Calculated properties

The (100) surface of CoNiSi2 (P21) (4.4 Å film) was studied in PBE, where its E_surf equals 1.34 J/m².

the ordered Ta0.5Nb0.5Sb(010) surface (Imm2, #44) (t_film = 9.3 Å) was studied in MS2 (remark: doubtful: it includes the strain energy of another functional's geometry), where its E_surf equals 2.02 J/m².

Within PBEsol, the HfPdSi(010) surface (Pnma, #62) (t_film = 7.7 Å) is found to have an E_surf of 2.53 J/m².

The (10-10) surface of C14 Laves phase CaLi2 (P63/mmc) (5.3 Å film) was studied in PET-MAD-S 1.6 (machine-learned potential), where its E_surf equals 0.53 J/m².

Within r²SCAN, the FeB-type LaSi(010) surface (t_film = 5.9 Å) is found to have an E_surf of 0.92 J/m².

the WGeSi(110) surface (I4mm, #107) (t_film = 4.6 Å) was studied in SevenNet-l3i5 (machine-learned potential), where its E_surf equals 1.11 J/m².

Within r²SCAN, the WCrSi4(100) surface (C2/m, #12) (t_film = 15.3 Å) (remark: doubtful) is found to have an E_surf of 2.49 J/m².

the ordered Sc0.8In0.2N(001) surface (I4/m, #87) (t_film = 4.5 Å) was studied in rev-vdW-DF2 (remark: doubtful: it includes the strain energy of another functional's geometry), where its E_surf equals 1.27 J/m².

Within r²SCAN, the phi-AgIn2(101) surface (I4/mcm, #140) (t_film = 8.9 Å) (remark: doubtful: it includes the strain energy of another functional's geometry) is found to have an E_surf of 0.52 J/m².

In the lab, SiC (hexagonal, P63mc) shows a mean surface energy of 3 J/m². Within PET-OMAD-S (machine-learned potential), the SiC(11-20) surface (R-3m, #166) (t_film = 6.1 Å) is found to have an E_surf of 2.53 J/m².

the BaAg2SnS4(010) surface (I222, #23) (t_film = 10.7 Å) was studied in SevenNet-0 (machine-learned potential), where its E_surf equals 0.18 J/m².

The (010) surface of marcasite-type RuTe2 (Pnnm) (6.4 Å film) was studied in PET-OMat-S (machine-learned potential), where its E_surf equals 0.83 J/m².

the SmPtSi3(100) surface (I4mm, #107) (t_film = 4.3 Å) was studied in PBE, where its E_surf equals 1.04 J/m².

Within PET-OMat-S (machine-learned potential), the MgZn2S2Se(100) surface (I-4m2, #119) (t_film = 6.0 Å) is found to have an E_surf of 0.45 J/m².

Within PET-OMAD-S (machine-learned potential), the Nb2CN(010) surface (Pmmn, #59) (t_film = 4.4 Å) is found to have an E_surf of 1.39 J/m².

Within PBEsol, the SrCd2Sb2(11-20) surface (P-3m1, #164) (t_film = 9.6 Å) (remark: doubtful: it includes the strain energy of another functional's geometry) is found to have an E_surf of 0.58 J/m².